Calculated properties

Task: estimate the hybrid DFT (HSE06) result for a-SiO$_2$ with one V$_O$ and As migrating via Si³⁺–O–Si⁴⁺ (crossing no. 1, θ(Si–O–Si) = 115°, ε = -0.1%).
Answer: formation energy with the atom's chemical potential taken in crystalline Si 2.47 eV, net energy change on hopping 0.350 eV and migration barrier 1.28 eV

Q: What does HSE06 (VASP, on a learned potential's structure, mesh: 2) give for the S diffusion jump along Si³⁺-O-Si³⁺ bridge 13 in SiO$_2$/Si(110) interface model D (∠Si-O-Si = 137°)?
A: The formation energy with the atom's chemical potential taken in crystalline Si is 1.23 eV.

Q: What does hybrid DFT (HSE06) give for C hopping along Ge(for Si⁴⁺)-O-Si⁴⁺ in amorphous SiO2, model B (across 31: Si-O-Si 138°)?
A: The formation energy with the atom's chemical potential taken in crystalline Si is 3.53 eV.

Q: What does hybrid DFT (HSE06) give for the silicon atom jump along the Si³⁺–O–C linkage (carbon occupying the Si⁴⁺ site) at a +4.0% strained SiO$_2$/Si(110) interface (model D, crossing no. 32, Si–O–Si bond angle of 178°)?
A: The formation energy with the atom's chemical potential taken in crystalline Si is 2.48 eV and the net energy change on hopping is -1.67 eV.